Simulation summary

HSE06 predicts that the neutral barium vacancy in BaCaZnSe₃ [Cmcm] (36-atom cell, chemical potentials of the pure elements) (remark: doubtful: it includes the strain energy of another functional's geometry) has a formation energy of 7.65 eV.
r2SCAN+rVV10 predicts that Cd substituting for Sn in Cu4ZnSn [F-43m] (1 in 4) (remark: doubtful) has a ΔE_sub of 0.30 eV.
optB88-vdW predicts that Al substituting for Ni (site 2 of 4) in Ni7Zn3 [C2/m] (14.3% Al) has a density of states within about 0.4 eV of the Fermi energy of 0.849 states/eV per atom, a M_tot per cell of 0.002 Bohr magnetons and a maximum local spin moment of 0.001 Bohr magnetons.
vdW-DF3-opt2 predicts that a (100)-oriented slab of PdCuGa (ca. 8 Å thick, outermost copper exchanged for platinum) (remark: doubtful) has a density of states within about 0.2 eV of the Fermi energy of 0.390 states/eV per atom.
PBEsol predicts that Co₇Cu [Imm2] has an atomic volume of 10.5 Å³ per atom.
r2SCAN+rVV10 predicts that substitutional palladium on the gold site in ZrAuCu [P6̄m2] (Pd doping level: 11.1%) has a density of states within about 0.4 eV of the Fermi energy of 0.618 states/eV per atom.
r2SCAN gives substitutional niobium on the tellurium site in Fr₄TeO₅ [I4] (1 out of 4) a M_tot per cell of 1 Bohr magnetons.
PBEsol gives Au₃Sn₂Sb₂ (110) [C2/m] (4.0 Å slab) a surface energy γ of 0.56 J/m².